Simulation summary

the gas-phase dissociative electron attachment e⁻ + Mo(NtBu)Br → MoBr⁻ + NtBu by r2SCAN-D4//ωB97X-D3(BJ) (remark: not checked against measurements) -> thermodynamic threshold energy at 0 K 3.22 eV
orthorhombic Sn5La3 (Cmcm, No. 63), structure optimized with r2SCAN, axes chosen so that c > a > b by r2SCAN with spin–orbit coupling -> Sharvin conductance per unit area through the (111) plane 0.255 ×10¹⁵ S/m²
non-crystalline In-Zn oxide of metal composition In:Zn = 1:2, O atom (neighbours Zn at 2.00 Å (which has 4 O), In at 2.08 Å (5 O), In at 2.10 Å (6 O), Zn at 2.39 Å (5 O); 2.55 Å from the defect) at an O vacancy holding two H (charge 0; as two H on metals; the missing O was bonded to 2 In and 2 Zn; nearest metals Zn at 1.9 Å, In at 2.1 Å, In at 2.2 Å, Zn at 3.0 Å and Zn at 3.3 Å) by DFT (r2SCAN) (remark: not checked against measurements; a learned potential made the glass; with the core hole its sign may differ) -> initial-state contribution to the O 1s binding energy shift from the average over O atoms in the defect-free film -0.44 eV, initial-state contribution to the O 1s binding energy shift, referenced to the same atom with no defect present -0.59 eV
4H-SiC:P (P63mc, [P] = 1.3×10²¹ cm⁻³, 2.78% of Si sites), periodic supercell, dopant charge state q = 0, k site next to 4 C, undoped r2SCAN cell parameters, site point group 3m, SOC not included by LAK on r2SCAN geometries (remark: not checked against measurements; another form is close in energy, and other methods may prefer it) -> number of free electrons per dopant atom 1
silicon nitride cluster model Si(NH2)3-NHSi(OH)3 in the second intermediate state of its Si–N bond-breaking reaction with HF in water, 3 further explicit waters, etchant at 1 mol/L, associative path; at this point: adduct by ωB97M-V/SMD//B3LYP-D4 -> Si–N(leaving group) Wiberg bond index 0.52, intrinsic atomic orbital (IAO) charge on the Si center 1.78 e, leaving N atom charge (IAO) -0.97 e, Wiberg bond index (WBI) for the new Si-F bond 0.50
hexagonal tantalum nitride (P-62m, No. 189), neutral missing N atom, μ_N taken from the elemental phase by DFT (r2SCAN) (remark: not checked against measurements) -> defect formation energy 3.72 eV
pseudomorphic V on bare TiN(111), ending in Ti by DFT (PBEsol) (remark: the same calculation in r2SCAN+rVV10 missed its lab check on wetting; the slab's magnetism may be an artefact) -> per-atom energy of deposited monolayer 1 relative to the unstrained bulk metal (negative if the film wets the substrate) 0.66 eV, surface energy change Δγ at 1 ML, with the film metal referenced to its bulk 1.37 J/m²
F on O's site in amorphous In-Ga-Zn oxide (In:Ga:Zn = 2:1:1), at an O site originally bonded to In at 2.10 Å, In at 2.17 Å, In at 2.19 Å, In at 2.38 Å, Fermi level at the conduction band minimum, against ½F2 and ½O2 by HSE06 (relaxed in HSE06) (remark: a learned potential made the glass; not checked against measurements; one site in one model) -> energy required to form the defect in charge state +1 -0.63 eV
orthorhombic Al2Ru3B2 (Cmmm, No. 65), relaxed using the r2SCAN functional, c the shortest axis and b the longest by LAK -> ρ₀λ product along a (constant mean free path approximation) 13.7 ×10⁻¹⁶ Ω m², product of bulk resistivity and electron mean free path for current along b, with constant mean free path 23.6 ×10⁻¹⁶ Ω m², c-axis ρ₀λ figure of merit in the constant-mean-free-path approximation 11.7 ×10⁻¹⁶ Ω m², ρ0λ from the directionally averaged conductivity in the constant-mean-free-path approximation 14.9 ×10⁻¹⁶ Ω m²
the gas-phase dissociation SnH2Br2 → SnH2Br + Br by PBE0-D3(BJ)//ωB97X-D3(BJ) (remark: not checked against measurements) -> ΔE_diss(0 K) 3.30 eV
Si–N bond-breaking reaction of SiF3-N(SiH3)2 (a cluster representing silicon nitride) with HF and HCl in water, reactants plus 3 explicit H2O, preformed etchant complex conc. 1 M, associative mechanism by ωB97M-V/SMD//B3LYP-D4 (remark: this method missed its lab check) -> relative electronic energy of intermediate 3 (adduct, separated reactants as zero) -105.8 kJ/mol, ΔE_elec of TS4 (Si–N cleavage) vs. separated reactants -75.1 kJ/mol, electronic energy of the product complex relative to the isolated reactants -133.0 kJ/mol
hydroxylated rutile SnO2(110), with 4.7 terminal OH and 4.7 bridging OH per nm², reaction O-H* + SiMe3(NMe2) → O-SiMe3* + HNMe2 (SiMe3(NMe2) = (dimethylamino)trimethylsilane), lateral cell area 1.29 nm², under 10 Pa of gas by transition-state theory on HSE06-D3(BJ)//r2SCAN+rVV10 (remark: not checked against measurements; a lower, reacted state exists; sensitive to the slab's thickness) -> Ea for desorption of the gaseous product (Arrhenius, 250 °C) 0.43 eV, log10 of the desorption rate constant of the gaseous product in s⁻¹ at 250 °C 11.8
lutetium-doped Al0.67Sc0.33N, hexagonal BN-like polymorph with planarity enforced, 4.17% cation-site doping, relaxed lattice parameters and positions (zero stress), one Al30Sc16Lu2N48 SQS, no configurational averaging by DFT (PBEsol) (remark: not checked against measurements) -> energy referenced to the wurtzite polymorph 42.9 meV per formula unit
InGaZnO4 (amorphous), hydroxyl's O at interstitial H (charge +1) by LAK ΔSCF on r2SCAN geometries (remark: a learned potential made the glass; some sites aren't minima in HSE06; some sites include a lasting rearrangement of the glass) -> O 1s XPS BE shift variability between sites (1 SD, n = 61) 0.41 eV
aqueous In-N scission with OH⁻ as the etching species (In(OH)F(H2O)-NHIn(OH)2(H2O) cluster for InN), reactants plus 3 explicit H2O, etchant conc. 1 M, hydrolysis route by PBE0-D3(BJ)/SMD//B3LYP-D4 (remark: this method missed its lab check; the change with temperature is unreliable; the metal has fewer neighbors than in many solids, so may react far more easily than its film; the metal may hold too few waters; ωB97M-V's barriers on metals are below measured ones; forms with a further bridge, which can be much lower, were left out) -> log10 k (Eyring, per bond, k in s⁻¹, 80 °C, 1 M etchant) 4.2
Gd-doped monoclinic ZrO2 (P21/c) with Gd on 12.5% of cation sites and charge-compensating vacancies on 3.12% of O sites, relaxed lattice parameters and positions (zero stress), one Zr28Gd4O62 SQS, no configurational averaging by DFT (PBEsol) (remark: not checked against measurements; 4f levels left out) -> calculated band gap (counting any defect levels) 3.55 eV